Simulation summary

| Formula | Space group | System | Method | Result |
|---|---|---|---|---|
| Ag5 Au3 Cu1 Sn2 | Cm | - | r2SCAN | mean density of states in a window of roughly ±0.4 eV centred on EF 0.314 states/eV per atom |
| Fe3Ge | Pm-3m | Bi substituting for Fe, 4.17% Bi | HSE06 | mean density of states in a window of roughly ±0.4 eV centred on EF 0.300 states/eV per atom; near-EF spin polarization -16.12 %; cell spin magnetic moment 67.38 μB; largest atomic spin magnetic moment 3.143 μB |